* α-cristobalite SiO2(101) with 4.9 single silanols per nm², reaction O-Ge(OMe)3* + Sb(SiMe3)3 → O-Ge(OMe)2(Sb(SiMe3)2)* + SiMe3(OMe) (ligand swap with a co-reactant; following O-H* + Ge(OMe)4 → O-Ge(OMe)3* + MeOH; the grafted Ge is bonded to one O of the surface), 1.63 nm² cell: rev-vdW-DF2//r2SCAN+rVV10 (remark: not checked against measurements) pre-reaction adsorption energy, negative when bound -0.67 eV, reaction energy ΔE, separated reactants → separated products -1.39 eV, reaction energy ΔE, separated reactants → separated products, at the most favorable site found -1.54 eV, reaction energy to the adsorbed product state, referenced to the separated reactants, before desorption -1.75 eV, desorption energy of the gas-phase product 0.35 eV